r2SCAN run on Rb2Ca2(SO4)3 langbeinite finished: Rb 4p electron count per atom (filled states) = 6.0, barycentre of the filled part of the Rb 4p band referenced to the valence band edge Ev = -8.50 eV, S 3p electron count per atom (filled states) = 1.2, barycentre of the filled part of the S 3p band referenced to the valence band edge Ev = -5.83 eV, O 2p electron count per atom (filled states) = 5.0, barycentre of the filled part of the O 2p band referenced to the valence band edge Ev = -2.50 eV
r2SCAN run on Nd7O5(SeO3)4Cl3 [P-1] finished: O 2p electron count per atom (filled states) = 4.9, barycentre of the filled part of the O 2p band referenced to the valence band edge Ev = -2.15 eV
r2SCAN run on LiBa2ReN4 [P21/m] finished: Ba 5p electron count per atom (filled states) = 6.0, barycentre of the filled part of the Ba 5p band referenced to the valence band edge Ev = -11.65 eV, Re 5d electron count per atom (filled states) = 4.5, barycentre of the filled part of the Re 5d band referenced to the valence band edge Ev = -3.86 eV, N 2p electron count per atom (filled states) = 4.3, barycentre of the filled part of the N 2p band referenced to the valence band edge Ev = -1.93 eV
r2SCAN+rVV10 run on BiIn3Te6 [P2_1/m] finished: Te 5s electron count per atom (filled states) = 1.8, barycentre of the filled part of the Te 5s band referenced to the valence band edge Ev = -11.19 eV, Te 5p electron count per atom (filled states) = 4.3, barycentre of the filled part of the Te 5p band referenced to the valence band edge Ev = -2.74 eV
r2SCAN+rVV10 run on RbHg2TcBr8 [P-1] finished: Br 4p electron count per atom (filled states) = 5.4, barycentre of the filled part of the Br 4p band referenced to the valence band edge Ev = -3.07 eV
r2SCAN run on Pd4Sn [Fdd2] finished: Pd 4d electron count per atom (filled states) = 9.4, occupied Pd 4d band center relative to the Fermi level = -2.67 eV, Sn 5s electron count per atom (filled states) = 1.3, occupied Sn 5s band center relative to the Fermi level = -8.19 eV, Sn 5p electron count per atom (filled states) = 2.5, occupied Sn 5p band center relative to the Fermi level = -4.07 eV
r2SCAN run on VNi2Pt [I-4m2] finished: V 3d electron count per atom (filled states) = 3.9, occupied V 3d band center relative to the Fermi level = -2.48 eV, Ni 3d electron count per atom (filled states) = 8.8, occupied Ni 3d band center relative to the Fermi level = -1.94 eV, Pt 5d electron count per atom (filled states) = 8.9, occupied Pt 5d band center relative to the Fermi level = -4.46 eV
r2SCAN run on MgMnZn4 [F-43m] finished: Mn 3d electron count per atom (filled states) = 5.7, occupied Mn 3d band center relative to the Fermi level = -3.42 eV, Zn 3d electron count per atom (filled states) = 10, occupied Zn 3d band center relative to the Fermi level = -7.98 eV
r2SCAN run on NbFe3Al2 [C2/m] finished: Nb 4d electron count per atom (filled states) = 4.4, occupied Nb 4d band center relative to the Fermi level = -2.69 eV, Fe 3d electron count per atom (filled states) = 6.9, occupied Fe 3d band center relative to the Fermi level = -2.22 eV, Al 3p electron count per atom (filled states) = 2.5, occupied Al 3p band center relative to the Fermi level = -3.57 eV
r2SCAN+U run on K3MoF8 [C2/c] finished: K 3p electron count per atom (filled states) = 6.0, barycentre of the filled part of the K 3p band referenced to the valence band edge Ev = -11.20 eV, Mo 4d electron count per atom (filled states) = 3.1, barycentre of the filled part of the Mo 4d band referenced to the valence band edge Ev = -4.76 eV, F 2p electron count per atom (filled states) = 5.6, barycentre of the filled part of the F 2p band referenced to the valence band edge Ev = -3.30 eV
r2SCAN run on BaMg11 [I41/amd] finished: Ba 5p electron count per atom (filled states) = 6.0, occupied Ba 5p band center relative to the Fermi level = -13.95 eV
r2SCAN run on HfTaRu2 [P4/mmm] finished: Hf 5d electron count per atom (filled states) = 2.9, occupied Hf 5d band center relative to the Fermi level = -3.52 eV, Ta 5d electron count per atom (filled states) = 3.7, occupied Ta 5d band center relative to the Fermi level = -3.75 eV, Ru 4d electron count per atom (filled states) = 7.3, occupied Ru 4d band center relative to the Fermi level = -3.54 eV
r2SCAN+U+rVV10 run on CsRb2CrCl6 [P2_1/c] finished: Cs 5p electron count per atom (filled states) = 6.0, barycentre of the filled part of the Cs 5p band referenced to the valence band edge Ev = -6.36 eV, Rb 4p electron count per atom (filled states) = 6.0, barycentre of the filled part of the Rb 4p band referenced to the valence band edge Ev = -8.67 eV, Cr 3d electron count per atom (filled states) = 4.4, barycentre of the filled part of the Cr 3d band referenced to the valence band edge Ev = -1.71 eV
r2SCAN+U run on gamma-lithium iron(III) oxide [I4_1/amd] finished: Fe 3d electron count per atom (filled states) = 5.7, barycentre of the filled part of the Fe 3d band referenced to the valence band edge Ev = -5.60 eV, O 2p electron count per atom (filled states) = 5.3, barycentre of the filled part of the O 2p band referenced to the valence band edge Ev = -2.68 eV
r2SCAN+U+rVV10 run on FeHfCl6 [C2/c] finished: Fe 3d electron count per atom (filled states) = 6.2, barycentre of the filled part of the Fe 3d band referenced to the valence band edge Ev = -3.49 eV, Hf 5d electron count per atom (filled states) = 2.4, Cl 3p electron count per atom (filled states) = 5.4, barycentre of the filled part of the Cl 3p band referenced to the valence band edge Ev = -2.65 eV
r2SCAN+U run on LiBaVF6 [C2] finished: Ba 5p electron count per atom (filled states) = 5.9, barycentre of the filled part of the Ba 5p band referenced to the valence band edge Ev = -11.65 eV, V 3d electron count per atom (filled states) = 2.9, barycentre of the filled part of the V 3d band referenced to the valence band edge Ev = -2.35 eV, F 2p electron count per atom (filled states) = 5.7, barycentre of the filled part of the F 2p band referenced to the valence band edge Ev = -4.66 eV